Simulation summary

crystal, space group, theory, result
CaTaN₂, R3̄m, "r2SCAN, from the Fermi surface", average unscreened plasma frequency 5.40 eV
Li4ZnSi2, R-3m, "a sum over the Fermi surface (r2SCAN on LDA's structure, without spin-orbit coupling)", average unscreened plasma frequency 3.37 eV; smallest principal plasma frequency 0.56 eV; largest principal value of the plasma frequency tensor 4.10 eV; root-mean-square band velocity at E_F 7.83 10⁵ m/s; ρλ figure of merit 35.3 10⁻¹⁶ Ω m²; ρλ along the best axis 23.8 10⁻¹⁶ Ω m²
Fe2C, Pnnm, "r2SCAN, from the Fermi surface", average unscreened plasma frequency 3.86 eV
La2MgGe2, P4/mbm, "r2SCAN+rVV10, from the Fermi surface", average unscreened plasma frequency 2.24 eV
Ta6NbAl, I212121, "r2SCAN, from the Fermi surface", average unscreened plasma frequency 2.50 eV
MgMn2H, I-4m2, "r2SCAN, from the Fermi surface", average unscreened plasma frequency 4.73 eV
Nb₃Te₂, I4/mmm, "r2SCAN+rVV10, from the Fermi surface", average unscreened plasma frequency 4.13 eV
PdBe, P213, "r2SCAN, from the Fermi surface", average unscreened plasma frequency 4.65 eV
Sc₄Ni₃, I4/mmm, "r2SCAN, from the Fermi surface", average unscreened plasma frequency 4.90 eV
BaLaPd₂P₂, P2₁, "r2SCAN, from the Fermi surface", average unscreened plasma frequency 2.17 eV
RbRhAs, P4/nmm, "r2SCAN+rVV10, from the Fermi surface", average unscreened plasma frequency 2.88 eV
Ca₂Si₂I, P6₃/mmc, "r2SCAN+rVV10, from the Fermi surface", average unscreened plasma frequency 4.09 eV
MgGa₂, P6₃/mmc, "r2SCAN, from the Fermi surface", average unscreened plasma frequency 5.01 eV
ScRuP, Pnma, "r2SCAN, from the Fermi surface", average unscreened plasma frequency 2.30 eV
YZnGe, P6₃/mmc, "r2SCAN, from the Fermi surface", average unscreened plasma frequency 2.62 eV
Ca₂GeSi, Amm2, "r2SCAN, from the Fermi surface", average unscreened plasma frequency 2.75 eV
Ta₂NbPd₂, I4/mmm, "r2SCAN, from the Fermi surface", average unscreened plasma frequency 5.06 eV
1T-TiTe2, P-3m1, "r2SCAN+D4, from the Fermi surface", average unscreened plasma frequency 2.59 eV
Y₄ScGaGe₂, Cmcm, "r2SCAN, from the Fermi surface", average unscreened plasma frequency 0.98 eV
Rh₃InPb₂, P6̄m2, "PBEsol, from the Fermi surface", average unscreened plasma frequency 4.24 eV
SrPdSi, P2₁3, "r2SCAN, from the Fermi surface", average unscreened plasma frequency 2.58 eV
LuRhSn, P6̄2m, "r2SCAN+rVV10, from the Fermi surface", average unscreened plasma frequency 3.64 eV
Sr₄GaGe₃, Pmm2, "r2SCAN, from the Fermi surface", average unscreened plasma frequency 2.22 eV
CaIn₇N₂, P3̄m1, "r2SCAN+rVV10, from the Fermi surface", average unscreened plasma frequency 4.43 eV
Fe₇N, C2/m, "r2SCAN, from the Fermi surface", average unscreened plasma frequency 3.32 eV
Pa₁₄Ni₈Cu₄₂Al, P6̄, "r2SCAN, from the Fermi surface", average unscreened plasma frequency 0.92 eV
Sr₃Tl₂H₂, I4/mmm, "r2SCAN+rVV10, from the Fermi surface", average unscreened plasma frequency 4.47 eV
NaTh₂S₆, Pmm2, "r2SCAN+rVV10, from the Fermi surface", average unscreened plasma frequency 2.70 eV
4Hb-tantalum disulphide, P6₃/mmc, "r2SCAN+rVV10, from the Fermi surface", average unscreened plasma frequency 3.52 eV
YZn₆Ga₂, P4/mmm, "r2SCAN+rVV10, from the Fermi surface", average unscreened plasma frequency 5.85 eV
Re₂Cu₈Al₅, I4/mmm, "r2SCAN+rVV10, from the Fermi surface", average unscreened plasma frequency 5.45 eV
LaIrB, Cmce, "r2SCAN, from the Fermi surface", average unscreened plasma frequency 2.58 eV